With GGA-PBE, we obtain for tetragonal Na2TaNbO6 (sodium tantalum niobium oxide) (P4/m, No. 83) (remark: doubtful) an electron effective mass m* of 0.43 m_0.

Calculations on monoclinic YScSi2O7 (C2, No. 5) (ε_biax = +1.5% in the (001) plane) with r²SCAN yield an electron effective mass m* of 2.10 m_0.

With r²SCAN, we obtain for LaLuAl2O6 (I-42m) (+2% biaxial strain in the (001) plane) an electron effective mass m* of 0.73 m_0.

With PBE+D3(BJ), we obtain for orthorhombic PbSi3C4 (Pmm2, No. 25) an electron effective mass m* of 0.30 m_0.

Calculations on alpha-AlF3 (R-3c) (at 6 GPa) with WC yield an electron effective mass m* of 0.55 m_0.

Calculations on rhombohedral Zn2HfGeO6 (R3, No. 146) with GGA-PBE yield an electron effective mass m* of 0.31 m_0.

Calculations on orthorhombic TiGeSi2O8 (Immm, No. 71) ((100) plane strained biaxially by +2%, remaining dimensions unchanged) with DFT-LDA yield an electron effective mass m* of 0.96 m_0.

With PBE+U, we obtain for ZrSiN2O (P21) (remark: doubtful) an electron effective mass m* of 2.52 m_0.

Calculations on SnSi4C5 (P3m1) (+4.5% uniaxial strain along [11-20]) with GGA-PBE yield an electron effective mass m* of 0.45 m_0.

With GGA-PBEsol, we obtain for maricite sodium manganese(II) phosphate (ε_biax = -1.5% in the (100) plane) (remark: not the ground state) an electron effective mass m* of 1.23 m_0.

Calculations on monoclinic YGaAl2N4 (yttrium gallium aluminum nitride) (C2/m, No. 12) with DFT-LDA yield an electron effective mass m* of 0.43 m_0.

Calculations on chalcopyrite MgSnAs2 with GGA-PBEsol yield an electron effective mass m* of 0.05 m_0.

Calculations on tetragonal yttrium monoaluminate (I4/mcm, No. 140) with r²SCAN yield an electron effective mass m* of 0.63 m_0.

Calculations on LiSiNO (Pca21) (-3.6% uniaxial strain along [010]) with vdW-DF-C09 yield an electron effective mass m* of 0.48 m_0.

With PBE+D3(BJ), we obtain for monoclinic CsLuS2O8 (C2/m, No. 12) ((100) plane strained biaxially by +1.5%, remaining dimensions unchanged) an electron effective mass m* of 0.57 m_0.

Calculations on Sc2InGaO6 (R3) (+1.5% biaxial strain in the (0001) plane) with PW91 yield an electron effective mass m* of 0.43 m_0.

With GGA-PBEsol, we obtain for triclinic SnSiGeO6 (P1, No. 1) (ε_biax = +1.6% in the (010) plane) an electron effective mass m* of 0.47 m_0.

Calculations on cubic Al4P3N (P-43m, No. 215) with GGA-PBEsol yield an electron effective mass m* of 0.22 m_0.

Calculations on monoclinic InGaAl2O6 (indium gallium aluminum oxide) (Cm, No. 8) with GGA-PBEsol yield an electron effective mass m* of 0.30 m_0.

With GGA-PBEsol, we obtain for Y2GaAlO6 (P-6m2) (on the lattice of Sc2GaAlO6) an electron effective mass m* of 0.51 m_0.

Calculations on orthorhombic Au3TaS2Te2 (Cmm2, No. 35) ((010) plane strained biaxially by -2.4%, remaining dimensions unchanged) with DFT-LDA yield an electron effective mass m* of 0.27 m_0.

With GGA-PBEsol, we obtain for triclinic CdZnNbVO7 (P1, No. 1) (ε_biax = -3% in the (001) plane) an electron effective mass m* of 1.97 m_0.

Calculations on tetragonal ScYN2 (scandium yttrium nitride) (P4/mmm, No. 123) with LAK (remark: doubtful) yield an electron effective mass m* of 0.27 m_0.

With PBE+D3(BJ), we obtain for monoclinic Sn2SSe3 (P2/m, No. 10) (ε_biax = +1.2% in the (001) plane) an electron effective mass m* of 0.29 m_0.